Calculated properties

Calculations on an isolated sheet of BiSb3Ta4Se16 with WC (remark: doubtful: it includes the strain energy of another functional's geometry) yield an alloy formation energy referenced to the corresponding SbTaSe4 and BiTaSe4 sheets of 0.277 meV atom⁻¹.